Calculated properties

crystal, symmetry, system, theory, result
AlGa2Ni3, "P4/mmm, no. 123", -, PBEsol, average volume per atom 11.8 Å³/atom
GaSrB2S6, "R-3, no. 148", -, SevenNet-0 (machine-learned potential), VRH shear modulus G 10.01 GPa; VRH-averaged elastic modulus E 27.99 GPa; elastic modulus C11 69.51 GPa; elastic modulus C12 48.43 GPa; elastic modulus C13 33.33 GPa; elastic modulus C33 54.26 GPa
Si3Ge2Sn, "P3m1, no. 156", -1.6% [0001] uniaxial strain, PET-OMat-S (machine-learned potential), strain energy 2.539 meV atom⁻¹; uniaxial stress (tension positive) -2.092 GPa
Zn5MgS5Se, "P3m1, no. 156", -, PBEsol, elastic modulus C13 43.83 GPa; elastic modulus C33 130.6 GPa; elastic modulus C44 23.76 GPa; ν_VRH 0.321; isotropic aggregate V_P 5.241 km s⁻¹; transverse elastic wave velocity in the polycrystal 2.691 km s⁻¹